Within HSE06, Ga_Sc in cubic O3Sc2 (Wyckoff 8a site, 6-fold coordinated by O, mean neighbour distance 2.12 Å) is found to have a distance from the Ga atom to its nearest neighbour, O (charge 0) of 2.04 Å, a displacement of the Ga atom from the lattice site (charge 0) of 0.00 Å, a distance from the Ga atom to its nearest neighbour, O (charge -2) of 2.37 Å and a displacement of the Ga atom from the lattice site (charge -2) of 0.26 Å.